* Zn4GeSiO8 (I-4): MACE-MPA-0+D3(BJ) (machine-learned potential) enthalpy of formation -1.96 eV atom⁻¹
* SiSn (P3m1, #156): DFT-LDA enthalpy of formation 0.17 eV atom⁻¹
* MgAl2O4 spinel (Fd-3m): DFT (PBE) (remark: doubtful: it includes the strain energy of another functional's geometry) enthalpy of formation -2.94 eV atom⁻¹; vs expt.: formation enthalpy -2303.6 kJ/mol (spinel, 298 K)
* Al2NP (P3m1): DFT (PBE) enthalpy of formation -0.67 eV atom⁻¹
* CdCr3Ni8O16 (P-4m2): PBE+U enthalpy of formation -1.43 eV atom⁻¹
* Th2PO2I (P4mm, #99): MACE-MPA-0 (machine-learned potential) enthalpy of formation -2.59 eV atom⁻¹
* Pb2CGe (Pmn21): PBE+D3 (remark: doubtful: it includes the strain energy of another functional's geometry) enthalpy of formation 0.96 eV atom⁻¹
* HfMoN2 (P3m1): DFT (PBEsol) enthalpy of formation -1.04 eV atom⁻¹
* SrO (P4/nmm, #129): MACE-MPA-0 (machine-learned potential) enthalpy of formation -2.56 eV atom⁻¹; vs expt.: SrO (NaCl type, Fm-3m): formation enthalpy -592 kJ/mol, or -3.068 eV/atom (298 K)
* HfTiMoN3 (I4mm): MACE-MPA-0 (machine-learned potential) enthalpy of formation -1.30 eV atom⁻¹
* Sr2HfZrO6 (Pmm2): DFT (PBEsol) enthalpy of formation -3.39 eV atom⁻¹
* GeSi2N4 (R3m): rev-vdW-DF2 enthalpy of formation -0.75 eV atom⁻¹
* WSTe (R3m, #160): revTPSS (remark: doubtful: it includes the strain energy of another functional's geometry) enthalpy of formation -0.22 eV atom⁻¹
* InAl2BSb4 (P3m1, #156): r2SCAN meta-GGA enthalpy of formation 0.08 eV atom⁻¹
* SbB3N4 (P-6m2, #187): rev-vdW-DF2 enthalpy of formation 1.07 eV atom⁻¹
* SrAg4PBi (R3m, #160): SevenNet-0 (machine-learned potential) enthalpy of formation -0.23 eV atom⁻¹
* Mg2Mn4S5Se (P3m1, #156): MACE-MPA-0 (machine-learned potential) enthalpy of formation -0.81 eV atom⁻¹
* SrZn5 (P6/mmm, #191): MACE-MPA-0 (machine-learned potential) enthalpy of formation -0.21 eV atom⁻¹
* RuPt2NiGe4 (Pm, #6): DFT (PBEsol) enthalpy of formation -0.42 eV atom⁻¹
* Ta4SSe7 (P3m1, #156): PBE+D3(BJ) enthalpy of formation -0.85 eV atom⁻¹
* TaNbW4 (F-43m, #216): r2SCAN meta-GGA (remark: doubtful: it includes the strain energy of another functional's geometry) enthalpy of formation 0.08 eV atom⁻¹
* PtGe2 (I4/mmm, #139): AM05 (remark: doubtful: it includes the strain energy of another functional's geometry) enthalpy of formation 0.00 eV atom⁻¹
* InGaSbAs (Cm, #8): MACE-MPA-0 (machine-learned potential) enthalpy of formation -0.20 eV atom⁻¹
* CuNiRh4S8 (F-43m, #216): MACE-MPA-0 (machine-learned potential) enthalpy of formation -0.46 eV atom⁻¹